Calculated properties

Pb7STe6 [R-3m]
functional: PBEsol
elastic constant C13: 36.28 GPa
elastic constant C33: 65.99 GPa
elastic constant C44: 45.78 GPa
Poisson's ratio (Hill average): 0.254
longitudinal speed of sound in a polycrystal: 3.169 km/s
transverse speed of sound in a polycrystal: 1.820 km/s